{"formula": "C12H13NO2", "sg": "P21", "xc": "r2SCAN+rVV10", "elastic stiffness C11 [GPa]": 20.1, "elastic stiffness C12 [GPa]": 8.6, "elastic stiffness C13 [GPa]": 8.2, "elastic stiffness C22 [GPa]": 12.8, "elastic stiffness C23 [GPa]": 6.1, "elastic stiffness C33 [GPa]": 15.1}
{"formula": "trigonal La6ScGe2S14", "sg": "P3, trigonal", "xc": "r2SCAN meta-GGA", "elastic stiffness C15 [GPa]": 1.2}
{"formula": "TaAlB4", "sg": "Immm", "xc": "r2SCAN meta-GGA", "elastic stiffness C11 [GPa]": 617, "elastic stiffness C12 [GPa]": 123, "elastic stiffness C13 [GPa]": 91.6, "elastic stiffness C22 [GPa]": 628, "elastic stiffness C23 [GPa]": 122, "elastic stiffness C33 [GPa]": 394}
{"formula": "monoclinic Zr2CoGa2", "sg": "C2/m, monoclinic", "xc": "r2SCAN meta-GGA", "elastic stiffness C46 [GPa]": 8.3}
{"formula": "Cs3ZnI5", "sg": "Pnma", "xc": "r2SCAN+rVV10", "elastic stiffness C11 [GPa]": 18.1, "elastic stiffness C12 [GPa]": 9.4, "elastic stiffness C13 [GPa]": 8.6, "elastic stiffness C22 [GPa]": 26.8, "elastic stiffness C23 [GPa]": 6.6, "elastic stiffness C33 [GPa]": 16.8}
{"formula": "Pt4AuZn", "sg": "P4/mmm", "xc": "r2SCAN meta-GGA", "elastic stiffness C11 [GPa]": 359, "elastic stiffness C12 [GPa]": 136, "elastic stiffness C13 [GPa]": 189, "elastic stiffness C33 [GPa]": 270, "elastic stiffness C44 [GPa]": 59.4, "elastic stiffness C66 [GPa]": 38.0}
{"formula": "KZrSnF7", "sg": "Pmna", "xc": "r2SCAN meta-GGA", "remark": "elastically unstable", "elastic stiffness C44 [GPa]": 24.5, "elastic stiffness C55 [GPa]": 9.7, "elastic stiffness C66 [GPa]": -1.1}
{"formula": "tetragonal BaGa2Al2", "sg": "I4/mmm, tetragonal", "xc": "r2SCAN meta-GGA", "elastic stiffness C11 [GPa]": 108, "elastic stiffness C12 [GPa]": 26.4, "elastic stiffness C13 [GPa]": 35.6, "elastic stiffness C33 [GPa]": 98.9, "elastic stiffness C44 [GPa]": 45.6, "elastic stiffness C66 [GPa]": 45.9}
{"formula": "MoMnAlC", "sg": "P-3m1", "xc": "r2SCAN meta-GGA", "elastic stiffness C11 [GPa]": 287, "elastic stiffness C12 [GPa]": 76.4, "elastic stiffness C13 [GPa]": 126, "elastic stiffness C33 [GPa]": 310, "elastic stiffness C44 [GPa]": 125, "elastic stiffness C14 [GPa]": -5.2}
{"formula": "monoclinic RhTeCl", "sg": "C2/m, monoclinic", "xc": "r2SCAN+rVV10", "elastic stiffness C44 [GPa]": 32.6, "elastic stiffness C55 [GPa]": 23.9, "elastic stiffness C66 [GPa]": 10.6, "elastic stiffness C15 [GPa]": -16.3, "elastic stiffness C25 [GPa]": -0.9, "elastic stiffness C35 [GPa]": -21.9}
{"formula": "tetragonal CrNiAl2", "sg": "P4/mmm, tetragonal", "xc": "r2SCAN meta-GGA", "elastic stiffness C11 [GPa]": 261, "elastic stiffness C12 [GPa]": 9.7, "elastic stiffness C13 [GPa]": 110, "elastic stiffness C33 [GPa]": 141, "elastic stiffness C44 [GPa]": 141, "elastic stiffness C66 [GPa]": 70.8}
{"formula": "monoclinic Ba2Al2Sb3", "sg": "C2/m, monoclinic", "xc": "r2SCAN+rVV10", "elastic stiffness C44 [GPa]": 17.7, "elastic stiffness C55 [GPa]": 21.6, "elastic stiffness C66 [GPa]": 12.3, "elastic stiffness C15 [GPa]": -5.1, "elastic stiffness C25 [GPa]": 0.7, "elastic stiffness C35 [GPa]": 2.1}
{"formula": "monoclinic Sr8Zn2Ga", "sg": "C2/m, monoclinic", "xc": "r2SCAN meta-GGA", "elastic stiffness C11 [GPa]": 26.7, "elastic stiffness C12 [GPa]": 10.5, "elastic stiffness C13 [GPa]": 11.8, "elastic stiffness C22 [GPa]": 32.4, "elastic stiffness C23 [GPa]": 12.1, "elastic stiffness C33 [GPa]": 32.0}
{"formula": "monoclinic CaPtAl11", "sg": "C2/m, monoclinic", "xc": "r2SCAN meta-GGA", "elastic stiffness C46 [GPa]": -5.9}
{"formula": "PbYIO6", "sg": "P-31c", "xc": "r2SCAN meta-GGA", "elastic stiffness C11 [GPa]": 192, "elastic stiffness C12 [GPa]": 107, "elastic stiffness C13 [GPa]": 55.6, "elastic stiffness C33 [GPa]": 77.0, "elastic stiffness C44 [GPa]": 38.1, "elastic stiffness C15 [GPa]": 10.9}
{"formula": "monoclinic Ag2Al2TeS3", "sg": "C2, monoclinic", "xc": "r2SCAN meta-GGA", "elastic stiffness C44 [GPa]": 24.2, "elastic stiffness C55 [GPa]": 17.3, "elastic stiffness C66 [GPa]": 25.1, "elastic stiffness C15 [GPa]": -9.8, "elastic stiffness C25 [GPa]": 1.0, "elastic stiffness C35 [GPa]": 5.1}
{"formula": "monoclinic Mg4In7Bi", "sg": "C2/m, monoclinic", "xc": "r2SCAN meta-GGA", "elastic stiffness C11 [GPa]": 55.9, "elastic stiffness C12 [GPa]": 33.3, "elastic stiffness C13 [GPa]": 38.9, "elastic stiffness C22 [GPa]": 63.1, "elastic stiffness C23 [GPa]": 34.1, "elastic stiffness C33 [GPa]": 56.6}
{"formula": "monoclinic Ba2Ir2Al3", "sg": "C2/m, monoclinic", "xc": "r2SCAN meta-GGA", "elastic stiffness C44 [GPa]": 70.5, "elastic stiffness C55 [GPa]": 27.8, "elastic stiffness C66 [GPa]": 24.4, "elastic stiffness C15 [GPa]": -7.3, "elastic stiffness C25 [GPa]": 8.1, "elastic stiffness C35 [GPa]": 20.7}
{"formula": "triclinic Ag2AsSe5", "sg": "P1, triclinic", "xc": "r2SCAN+rVV10", "elastic stiffness C24 [GPa]": 0.0, "elastic stiffness C25 [GPa]": -1.4, "elastic stiffness C26 [GPa]": 7.5, "elastic stiffness C34 [GPa]": 6.8, "elastic stiffness C35 [GPa]": 2.2, "elastic stiffness C36 [GPa]": 2.3}
{"formula": "Ca2PdCu3P4", "sg": "P-4m2", "xc": "r2SCAN meta-GGA", "elastic stiffness C11 [GPa]": 143, "elastic stiffness C12 [GPa]": 75.3, "elastic stiffness C13 [GPa]": 87.2, "elastic stiffness C33 [GPa]": 160, "elastic stiffness C44 [GPa]": 51.2, "elastic stiffness C66 [GPa]": 30.3}
{"formula": "As2Se2S", "sg": "C2/m", "xc": "r2SCAN+rVV10", "elastic stiffness C46 [GPa]": 1.4}
{"formula": "tetragonal tungsten bronze Ba3Ta5O15", "xc": "r2SCAN meta-GGA", "elastic stiffness C11 [GPa]": 333, "elastic stiffness C12 [GPa]": 116, "elastic stiffness C13 [GPa]": 84.6, "elastic stiffness C33 [GPa]": 468, "elastic stiffness C44 [GPa]": 81.1, "elastic stiffness C66 [GPa]": 118}
{"formula": "huntite-type cerium scandium borate", "xc": "r2SCAN+U", "elastic stiffness C11 [GPa]": 300, "elastic stiffness C12 [GPa]": 158, "elastic stiffness C13 [GPa]": 106, "elastic stiffness C33 [GPa]": 184, "elastic stiffness C44 [GPa]": 45.6, "elastic stiffness C14 [GPa]": 32.3}
{"formula": "tetragonal Sc3Ag4", "sg": "I4/mmm, tetragonal", "xc": "r2SCAN meta-GGA", "elastic stiffness C11 [GPa]": 115, "elastic stiffness C12 [GPa]": 79.3, "elastic stiffness C13 [GPa]": 66.3, "elastic stiffness C33 [GPa]": 137, "elastic stiffness C44 [GPa]": 51.3, "elastic stiffness C66 [GPa]": 74.7}